Computed values

CH(ads) on (Al,Co)-terminated CoAl(110) with Al(CH3)(ads) already present at 3.3 nm⁻², slab area 0.91 × 10⁻¹⁴ cm² per cell by rev-vdW-DF2 -> nearest-neighbour C_ads–Co_surf distance 1.82 Å, nearest-neighbour C_ads–Al_surf distance 2.36 Å, C-H bond length of the adsorbed species 1.10 Å